compound; functional; remark; vibrational thermal conductivity at 300 K [W/mK]
a-Co70Ga5B25 (at.%); r²SCAN; "a learned potential made the glass; this method failed its lab check"; 0.90
amorphous Fe49Co31B20; r²SCAN; "a learned potential made the glass; this method failed its lab check"; 0.91
a-Fe64Si20B16 (at.%); r²SCAN; "a learned potential made the glass; this method failed its lab check"; 0.84
amorphous Co65B15Hf14Cr6; r²SCAN; "a learned potential made the glass; this method failed its lab check"; 0.66
a-Co71Y11P18 (at.%); r²SCAN; "a learned potential made the glass; this method failed its lab check"; 0.69
a-Co83P17 (at.%); r²SCAN; "a learned potential made the glass; this method failed its lab check"; 0.91
a-Fe70Nb8B22 (at.%); r²SCAN; "a learned potential made the glass; this method failed its lab check"; 0.85
a-Ni76Ta10P14 (at.%); r²SCAN; "a learned potential made the glass; this method failed its lab check"; 0.78
amorphous Fe62B26Si12; r²SCAN; "a learned potential made the glass; this method failed its lab check"; 0.84
amorphous Fe72B19Ta9; r²SCAN; "a learned potential made the glass; this method failed its lab check"; 0.74
a-Co72Ta16B12 (at.%); r²SCAN; "a learned potential made the glass; this method failed its lab check"; 0.69
a-Zr81Co19 (at.%); r²SCAN; "a learned potential made the glass; this method failed its lab check"; 0.61
a-Co70B12P18 (at.%); r²SCAN; "a learned potential made the glass; this method failed its lab check"; 0.84
a-Fe76Co8B16 (at.%); r²SCAN; "a learned potential made the glass; this method failed its lab check"; 0.93
a-Co60Fe29P11 (at.%); r²SCAN; "a learned potential made the glass; this method failed its lab check"; 0.94
a-Co89B11 (at.%); r²SCAN; "a learned potential made the glass; some cells are partly ordered; this method failed its lab check"; 1.1
amorphous Co59Zr20Fe15B6; r²SCAN; "a learned potential made the glass; this method failed its lab check"; 0.77
amorphous Fe73B15Ta12; r²SCAN; "a learned potential made the glass; this method failed its lab check"; 0.71
amorphous Fe63B14Co13Hf10; r²SCAN; "a learned potential made the glass; this method failed its lab check"; 0.69
a-Co51Fe17B32 (at.%); r²SCAN; "a learned potential made the glass; this method failed its lab check"; 0.89
a-Co65Nb6B29 (at.%); r²SCAN; "a learned potential made the glass; this method failed its lab check"; 0.89
amorphous Fe81B10P9; r²SCAN; "a learned potential made the glass; this method failed its lab check"; 0.90
a-Fe55Co34Ta11 (at.%); r²SCAN; "a learned potential made the glass; some cells are partly ordered; this method failed its lab check"; 0.79
a-Co75Zr20P5 (at.%); r²SCAN; "a learned potential made the glass; some cells are partly ordered; this method failed its lab check"; 0.78